Computed values

DD-PBE0 on HSE06 geometries predicts that a carbon interstitial defect (C_i) in β-trisilicon tetranitride (charge +3, spin 1/2, about Cs symmetry, nucleus: N with 1 C at 1.43 Å and 3 Si at 1.86 to 1.89 Å, 1.43 Å from the atom with the most spin, mean of 2 alike) has an isotropic hyperfine parameter A_iso of ¹⁴N of 6.73 MHz, a ¹⁴N anisotropic hyperfine constant b (A∥ = a + 2b) of 3.28 MHz, a CQ(¹⁴N) of 2.32 MHz and a N↑ − N↓ in the atom's Voronoi cell of 0.053 electrons. PBEsol on HSE06 geometries gives a vacancy of O next to a vacancy of Si in Si2N2O (Cmc21) (charge -1, spin 1/2, about C1 symmetry, nucleus: N with 3 Si at 1.71 to 1.76 Å, 2.66 Å from the atom with the most spin) an isotropic hyperfine parameter A_iso of ¹⁴N of 6.56 MHz, a ¹⁴N anisotropic hyperfine constant b (A∥ = a + 2b) of 2.69 MHz, a CQ(¹⁴N) of -1.96 MHz and a N↑ − N↓ in the atom's Voronoi cell of 0.049 electrons. r2SCAN on HSE06 geometries predicts that boron at the gallium position (B_Ga) in wurtzite gallium(III) nitride (charge +1, spin 1/2, about C3v symmetry, nucleus: N with 4 Ga at 1.94 to 1.95 Å, 2.98 Å from the atom with the most spin, mean of 3 alike) (remark: in a test radical the isotropic part was over 25% off the all-electron value) has an isotropic hyperfine parameter A_iso of ¹⁴N of 4.93 MHz and a ¹⁴N anisotropic hyperfine constant b (A∥ = a + 2b) of 2.79 MHz. r2SCAN on HSE06 geometries gives a hydrogen interstitial defect neighboring carbon at the nitrogen position (H_i–C_N) in wurtzite aluminium nitride (P63mc) (charge +1, spin 1/2, about Cs symmetry, nucleus: N with 4 Al at 1.87 to 1.90 Å, 3.03 Å from the atom with the most spin, mean of 2 alike) (remark: in a test radical the isotropic part was over 25% off the all-electron value) an isotropic hyperfine parameter A_iso of ¹⁴N of 4.93 MHz and a ¹⁴N anisotropic hyperfine constant b (A∥ = a + 2b) of 3.14 MHz.